First-principles data

Q: What does SG4 give for Nb2TaVGe2 (Immm)?
A: The N(E) within ~0.2 eV of E_F is 0.635 states/eV per atom.